Calculated properties

Crystal & Space group & Case & Functional & Result \\
\hline
hexagonal CaIn₂P₂ (11-20) surface & P6₃/mmc & 8.0 Å film & SevenNet-0+D3(BJ) (machine-learned potential) & surface energy per unit area 0.90 J m⁻² \\
trigonal InGaNAs & P3m1 & neutral N vacancy, 36-atom cell, from the pure elements & GGA-PBEsol & formation enthalpy 1.20 eV \\